PBE0-D3(BJ)/SMD//B3LYP-D4 predicts that the aqueous cleavage of the Si-Si bond of SiH2(OH)-Si(OH)3 (a cluster model of silicon) by HF2⁻ (3 further explicit waters, etchant at 1 mol/L, associative path) (remark: this method missed its lab check) has a Gibbs free energy of intermediate 3 (bond cleaved, new group on the central atom) relative to the separated reactants at 25 °C of 71.7 kJ/mol, a Gibbs energy of the fourth intermediate relative to the separated reactants (with the bond broken and a new group on the center, 25 °C) of 69.5 kJ/mol, a Gibbs free energy change from the isolated reactants to the fifth transition state, which involves 2 hydrogen transfers, at 25 °C of 62.0 kJ/mol and a free energy of the product complex with respect to the isolated reactants at 25 °C of -123.0 kJ/mol. ωB97M-V/C-PCM//B3LYP-D4 gives the aqueous cleavage of the Si-O bond of Si(OSiH3)2F-OSiH3 (a cluster model of SiO2) by F⁻ with NH4⁺ (3 further explicit waters, etchant at 1 mol/L, its parts already together, associative path) (remark: this method missed its lab check) a G(INT3, adduct) − G(separated reactants) at 25 °C of 53.2 kJ/mol, a Gibbs free energy of the fourth intermediate (adduct) relative to the separated reactants at 25 °C of 51.4 kJ/mol, a ΔG‡ of TS4 (Si–O bond scission) measured from the separated reactants at 25 °C of 55.4 kJ/mol and a free energy of the product complex with respect to the isolated reactants at 25 °C of 18.9 kJ/mol. ωB97M-V/C-PCM//B3LYP-D4 predicts that the aqueous cleavage of the Hf-O bond of Hf(OH)3-OZr(OH)3 (a cluster model of doped or mixed HfO2) by H3PO4 (3 further explicit waters, etchant at 1 mol/L, a path on which the metal first binds the new group) (remark: this method missed its lab check; includes the metal's uptake of water; the metal may hold too few waters; forms with a further bridge, which can be much lower, were left out) has a Gibbs energy ΔG at 25 °C of the third intermediate referenced to the separated reactants (uncleaved bond, new ligand other than water at the metal centre) of -181.7 kJ/mol, a Gibbs energy of the fourth intermediate relative to the separated reactants (with the bond whole and a new group other than water on the metal, 25 °C) of -130.1 kJ/mol and a free energy of the product complex with respect to the isolated reactants at 25 °C of -49.6 kJ/mol. ωB97M-V/SMD//B3LYP-D4 gives the aqueous wet-etch step in which two HF together break the Hf-O bond of the HfO2 model Hf(OH)3-OHf(OH)3 (3 additional explicit water molecules, 1 M preassociated etchant, incoming ligand binds to the metal first) (remark: this method missed its lab check; includes the metal's uptake of water; the metal may hold too few waters; forms with a further bridge, which can be much lower, were left out) a Gibbs energy ΔG at 25 °C of the third intermediate referenced to the separated reactants (uncleaved bond, new ligand other than water at the metal centre) of -163.0 kJ/mol, a ΔG‡ of TS4 (Hf–O bond scission) measured from the separated reactants at 25 °C of -153.3 kJ/mol and a free energy of the product complex with respect to the isolated reactants at 25 °C of -190.5 kJ/mol. r2SCAN-D4/SMD//B3LYP-D4 predicts that ethylenediamine-promoted hydrolytic cleavage of the Si–N bond of Si(NH2)2(OH)-NHSiH3 (a cluster representing silicon nitride) in water (3 extra explicit H2O, [etchant] = 1 M, associative pathway) (remark: this method missed its lab check) has a G(INT3, adduct) − G(separated reactants) at 25 °C of 7.4 kJ/mol, a ΔG‡ of TS4 (Si–N bond scission) measured from the separated reactants at 25 °C of 18.6 kJ/mol and a free energy of the product complex with respect to the isolated reactants at 25 °C of -26.0 kJ/mol. r2SCAN-D4/SMD//B3LYP-D4 gives Si–O bond cleavage in the borosilicate glass cluster model SiF3–OB(OH)3⁻ by aqueous HF2⁻ (3 extra explicit H2O, [etchant] = 1 M, associative pathway) (remark: this method missed its lab check; continuum solvation is poor at so high a charge) a G(INT3, adduct) − G(separated reactants) at 25 °C of -18.5 kJ/mol, a ΔG‡ of TS4 (Si–O bond scission) measured from the separated reactants at 25 °C of 5.4 kJ/mol and a free energy of the product complex with respect to the isolated reactants at 25 °C of -37.5 kJ/mol. ωB97M-V/SMD//B3LYP-D4 gives the H3PO4-assisted Si(NH2)(OH)2-NHSiH3 + H2O reaction (aqueous Si–N cleavage, silicon nitride cluster model) (3 extra explicit H2O, [etchant] = 1 M, associative pathway) (remark: this method missed its lab check) a G(INT3, adduct) − G(separated reactants) at 25 °C of -25.3 kJ/mol, a ΔG‡ of TS4 (Si–N bond scission) measured from the separated reactants at 25 °C of -7.4 kJ/mol and a free energy of the product complex with respect to the isolated reactants at 25 °C of -49.3 kJ/mol. PBE0-D3(BJ)/SMD//B3LYP-D4 gives Si(OH)F2–OSi(OH)3 + H3O⁺(aq) (Si–O acid hydrolysis, SiO2 cluster model) (3 extra explicit H2O, [etchant] = 1 M, associative pathway) (remark: this method missed its lab check; probably too high, as the hydronium must stay beside the bond) a G(INT3, adduct) − G(separated reactants) at 25 °C of 59.3 kJ/mol, a ΔG‡ of TS4 (Si–O bond scission) measured from the separated reactants at 25 °C of 69.7 kJ/mol and a free energy of the product complex with respect to the isolated reactants at 25 °C of 37.0 kJ/mol. ωB97M-V/C-PCM//B3LYP-D4 gives hydrolysis of Si(NH2)3–N(CH3)2 (a cluster mimicking SiCN) at the Si–N bond promoted by H3PO4(aq) (3 extra explicit H2O, [etchant] = 1 M, associative pathway) (remark: this method missed its lab check) a G(INT3, adduct) − G(separated reactants) at 25 °C of -76.3 kJ/mol, a ΔG‡ of TS4 (Si–O bond scission) measured from the separated reactants at 25 °C of -17.6 kJ/mol, a Gibbs free energy of the fourth intermediate (adduct) relative to the separated reactants at 25 °C of -61.9 kJ/mol, a Gibbs free energy of TS5 (H transfer) relative to the separated reactants at 25 °C of -51.0 kJ/mol, a free energy of intermediate 5 (adduct) at 25 °C with respect to the separated reactants of -70.3 kJ/mol and a free-energy change at 25 °C on going from the separated reactants to the sixth transition state (cleavage of the Si-N bond) of -48.1 kJ/mol. ωB97M-V/SMD//B3LYP-D4 predicts that the silicon nitride wet-etch step in which aqueous HF with HCl breaks the Si-N bond of the model cluster Si(NHSiH3)2F-NHSiH3 (associative reaction path, 1 M etchant as a preformed complex, 3 added explicit waters) (remark: this method missed its lab check) has a G(INT3, adduct) − G(separated reactants) at 25 °C of -55.2 kJ/mol, a Gibbs free energy of the fourth intermediate (adduct) relative to the separated reactants at 25 °C of -37.4 kJ/mol, a Gibbs free energy change from the isolated reactants to the fifth transition state, which involves 2 hydrogen transfers, at 25 °C of -18.7 kJ/mol, a free energy of intermediate 5 (adduct) at 25 °C with respect to the separated reactants of -81.4 kJ/mol, a free-energy change at 25 °C on going from the separated reactants to the sixth transition state (cleavage of the Si-N bond) of -35.0 kJ/mol and a free energy of the product complex with respect to the isolated reactants at 25 °C of -80.0 kJ/mol. ωB97M-V/SMD//B3LYP-D4 predicts that Si nitride Si-N scission by HF (Si(NH2)2F-NHSiH3 cluster, aqueous phase) (3 extra explicit H2O, [etchant] = 1 M, associative pathway) (remark: this method missed its lab check) has a G(INT3, adduct) − G(separated reactants) at 25 °C of -85.3 kJ/mol, a Gibbs free energy of the fourth intermediate (adduct) relative to the separated reactants at 25 °C of -36.3 kJ/mol, a Gibbs free energy of TS5 (H transfer) relative to the separated reactants at 25 °C of -32.0 kJ/mol, a free energy of intermediate 5 (adduct) at 25 °C with respect to the separated reactants of -50.0 kJ/mol, a free-energy change at 25 °C on going from the separated reactants to the sixth transition state (cleavage of the Si-N bond) of -33.5 kJ/mol and a free energy of the product complex with respect to the isolated reactants at 25 °C of -110.7 kJ/mol. ωB97M-V/C-PCM//B3LYP-D4 predicts that Si–N bond cleavage in the silicon nitride cluster model SiF3-N(SiH3)2 by two HF molecules in aqueous solution (associative reaction path, 1 M etchant as a preformed complex, 3 added explicit waters) (remark: this method missed its lab check) has a G(INT3, adduct) − G(separated reactants) at 25 °C of -15.9 kJ/mol, a Gibbs energy of the fourth transition state relative to the separated reactants (Si-N breaks and 2 H transfers, 25 °C) of 18.2 kJ/mol and a free energy of the product complex with respect to the isolated reactants at 25 °C of -50.4 kJ/mol. r2SCAN-D4/SMD//B3LYP-D4 predicts that the reaction in which H2O2 keeps its own O–O bond while splitting the Y–O bond of Y(OH)2(H2O)–OSi(OH)3 (a cluster model of yttrium silicate) in water (microsolvated by 3 extra waters, 1 mol/L etchant, metal binds the entering ligand first) (remark: this method missed its lab check; includes the metal's uptake of water; the metal may hold too few waters; forms with a further bridge, which can be much lower, were left out) has a Gibbs energy ΔG at 25 °C of the third intermediate referenced to the separated reactants (uncleaved bond, new ligand other than water at the metal centre) of -48.7 kJ/mol, a ΔG‡ of TS4 (Y–O bond scission) measured from the separated reactants at 25 °C of -23.8 kJ/mol and a free energy of the product complex with respect to the isolated reactants at 25 °C of -47.6 kJ/mol. LC-ωPBE-D3(BJ)/SMD//B3LYP-D4 gives the aqueous cleavage of the Si-O bond of Si(OH)F2-OSiH3 (a cluster model of SiO2) by NH2OH (by its O) (3 further explicit waters, etchant at 1 mol/L, associative path) (remark: this method missed its lab check) a G(INT3, adduct) − G(separated reactants) at 25 °C of 44.0 kJ/mol, a ΔG‡ of TS4 (Si–O bond scission) measured from the separated reactants at 25 °C of 48.5 kJ/mol and a free energy of the product complex with respect to the isolated reactants at 25 °C of 8.5 kJ/mol. r2SCAN-D4/SMD//B3LYP-D4 gives the wet-etch step in which NH3 in water breaks the Si-O bond of the SiO2 cluster model Si(OSiH3)3-OH (3 extra explicit H2O, [etchant] = 1 M, associative pathway) (remark: this method missed its lab check) a G(INT3, adduct) − G(separated reactants) at 25 °C of 74.0 kJ/mol and a ΔG‡ of TS4 (Si–O bond scission) measured from the separated reactants at 25 °C of 82.0 kJ/mol. ωB97M-V/C-PCM//B3LYP-D4 gives the aqueous cleavage of the Si-N bond of SiF3-N(SiH3)2 (a cluster model of silicon nitride) by NH2OH (by its O) (3 extra explicit H2O, [etchant] = 1 M, associative pathway) (remark: this method missed its lab check) a G(INT3, adduct) − G(separated reactants) at 25 °C of 20.5 kJ/mol, a ΔG‡ of TS4 (Si–N bond scission) measured from the separated reactants at 25 °C of 35.8 kJ/mol and a free energy of the product complex with respect to the isolated reactants at 25 °C of -26.1 kJ/mol. PBE0-D3(BJ)/SMD//B3LYP-D4 predicts that the aqueous cleavage of the In-O bond of In(OH)2(H2O)-OZn(OH)(H2O)2 (a cluster model of an oxide of In, Ga, Zn or Sn, such as IGZO or ITO) by HF2⁻ (microsolvated by 3 extra waters, 1 mol/L etchant, metal binds the entering ligand first) (remark: this method missed its lab check; includes the metal's uptake of water; the metal may hold too few waters; forms with a further bridge, which can be much lower, were left out) has a Gibbs energy ΔG at 25 °C of the third intermediate referenced to the separated reactants (uncleaved bond, new ligand other than water at the metal centre) of -15.1 kJ/mol, a ΔG‡ of TS4 (In–O bond scission) measured from the separated reactants at 25 °C of -11.8 kJ/mol and a free energy of the product complex with respect to the isolated reactants at 25 °C of -20.9 kJ/mol. LC-ωPBE-D3(BJ)/SMD//B3LYP-D4 gives the reaction of SiH(NH2)2-NHSiH3 (H-rich nitride or polysilazane model cluster) with liquid water to break the Si–N bond with the aid of H3PO4 (3 extra explicit H2O, [etchant] = 1 M, associative pathway) (remark: this method missed its lab check) a G(INT3, adduct) − G(separated reactants) at 25 °C of -46.4 kJ/mol, a Gibbs free energy of the fourth intermediate (adduct) relative to the separated reactants at 25 °C of -58.2 kJ/mol, a G(TS5, Si–O cleavage) − G(separated reactants) at 25 °C of -34.0 kJ/mol, a free energy of intermediate 5 (adduct) at 25 °C with respect to the separated reactants of -68.6 kJ/mol, a relative free energy ΔG of the adduct intermediate Int6 at 25 °C with the separated reactants taken as zero of -25.4 kJ/mol and a G(Int7, adduct) − G(separated reactants) at 25 °C of -50.1 kJ/mol. ωB97M-V/C-PCM//B3LYP-D4 predicts that the aqueous cleavage of the Si-N bond of Si(NHSiH3)F2-NHSiH3 (a cluster model of silicon nitride) by F⁻ (3 further explicit waters, etchant at 1 mol/L, associative path) (remark: this method missed its lab check) has a G(INT3, adduct) − G(separated reactants) at 25 °C of 0.8 kJ/mol, a ΔG‡ of TS4 (Si–N bond scission) measured from the separated reactants at 25 °C of 3.5 kJ/mol and a free energy of the product complex with respect to the isolated reactants at 25 °C of -37.6 kJ/mol. ωB97M-V/C-PCM//B3LYP-D4 predicts that aqueous Si–N hydrolysis assisted by H3PO4 at the Si(OH)-NH corner site of a Si4(NH)6 cage cluster model of silicon nitride with the remaining corners capped by H (3 extra explicit H2O, [etchant] = 1 M, associative pathway) (remark: this method missed its lab check) has a G(INT3, adduct) − G(separated reactants) at 25 °C of -8.2 kJ/mol, a G_rel of the 4th TS (2 hydrogen transfers, 25 °C, zero at separated reactants) of -2.2 kJ/mol, a Gibbs free energy of the fourth intermediate (adduct) relative to the separated reactants at 25 °C of -24.9 kJ/mol, a free energy of intermediate 5 (adduct) at 25 °C with respect to the separated reactants of -6.7 kJ/mol and a free energy of the product complex with respect to the isolated reactants at 25 °C of -98.4 kJ/mol. r2SCAN-D4/SMD//B3LYP-D4 gives the aqueous cleavage of the Ge-Sn bond of Ge(OH)3-SnH3 (a cluster model of GeSn) by HF2⁻ (3 further explicit waters, etchant at 1 mol/L, associative path) (remark: this method missed its lab check) a Gibbs free energy of intermediate 3 (bond cleaved, new group on the central atom) relative to the separated reactants at 25 °C of 64.9 kJ/mol, a G_rel of the 4th TS (2 hydrogen transfers, 25 °C, zero at separated reactants) of 73.5 kJ/mol and a free energy of the product complex with respect to the isolated reactants at 25 °C of -2.3 kJ/mol. ωB97M-V/C-PCM//B3LYP-D4 predicts that the aqueous cleavage of the Si-O bond of SiF3-OSi(CH3)3 (a cluster model of a silylated oxide or low-k film) by water (3 additional explicit water molecules, pure water, associative mechanism) (remark: this method missed its lab check) has a G(INT3, adduct) − G(separated reactants) at 25 °C of 32.0 kJ/mol, a ΔG‡ of TS4 (Si–O bond scission) measured from the separated reactants at 25 °C of 48.3 kJ/mol and a free energy of the product complex with respect to the isolated reactants at 25 °C of 43.3 kJ/mol. r2SCAN-D4/SMD//B3LYP-D4 gives the Ge(OH)3-NH2 + H2O2 reaction (aq, Ge–N cleavage, O–O retained, cluster model of oxidized Ge nitride surface) (3 extra explicit H2O, [etchant] = 1 M, associative pathway) (remark: this method missed its lab check) a G(INT3, adduct) − G(separated reactants) at 25 °C of -7.1 kJ/mol, a ΔG‡ of TS4 (Ge–O bond scission) measured from the separated reactants at 25 °C of 2.8 kJ/mol, a Gibbs free energy of the fourth intermediate (adduct) relative to the separated reactants at 25 °C of -34.2 kJ/mol, a G(TS5, Ge–N cleavage) − G(separated reactants) at 25 °C of 8.9 kJ/mol and a free energy of the product complex with respect to the isolated reactants at 25 °C of -25.0 kJ/mol. ωB97M-V/C-PCM//B3LYP-D4 predicts that the Ga–O bond-breaking step in the wet etching of Ga2O3 (modeled by the Ga(OH)2(H2O)-OGa(OH)2(H2O) cluster) by aqueous HO2⁻ with retention of the etchant's O–O bond (microsolvated by 3 extra waters, 1 mol/L etchant, metal binds the entering ligand first) (remark: this method missed its lab check; includes the metal's uptake of water; the metal may hold too few waters; forms with a further bridge, which can be much lower, were left out) has a Gibbs energy ΔG at 25 °C of the third intermediate referenced to the separated reactants (uncleaved bond, new ligand other than water at the metal centre) of -74.9 kJ/mol, a ΔG‡ of TS4 (Ga–O bond scission) measured from the separated reactants at 25 °C of -41.2 kJ/mol and a free energy of the product complex with respect to the isolated reactants at 25 °C of -48.9 kJ/mol.